{"compound": "Mo₆WNb", "space_group": "Pmmm", "system": "+2.4% uniaxial strain along [100]", "method": "GGA-PBE", "mean atomic volume [Å^3/atom]": 16.3}
{"compound": "CaSrAsCl", "space_group": "Pmmm", "method": "PBEsol+D3(BJ)", "mean atomic volume [Å^3/atom]": 26.3}
{"compound": "Sn₂HfBa₃O₉", "space_group": "Cmmm", "method": "MACE-MPA-0 (machine-learned potential)", "Hill-averaged shear modulus GH [GPa]": 86.54, "modulus of elasticity (Hill average) [GPa]": 215.1, "Poisson's ratio (Hill)": 0.243, "speed of sound (longitudinal, polycrystalline) [km/s]": 5.902, "polycrystalline shear wave velocity [km/s]": 3.440, "Debye temperature from elastic constants [K]": 463.6}
{"compound": "VW2MoSi8", "space_group": "P2/m", "system": "+1% biaxial strain in the (010) plane", "method": "r²SCAN", "largest V–ligand distance in the first coordination shell [Å]": 2.615, "strain perpendicular to the (010) plane [%]": -0.305}